DFT results

crystal; system; theory; remark; core-level Cu 2p3/2 binding energy (from the Fermi level, calibrated to one measured line) [eV]; core-level Cu 2p3/2 binding-energy shift (relative to the substrate's own line) [eV]
adsorbate-free Cu(111); "surface Cu atom (bonded to 9 Cu, and to N of the adsorbate; 0.1 Å above the adsorbate-free surface's top heavy atom; one of 2 alike) beside intact adsorbed tBuNHNH2, coverage 1.14 per nm²"; PBEsol ΔSCF on r²SCAN+rVV10 geometries; its lab check passed, but had no case like this; 932.52; -0.29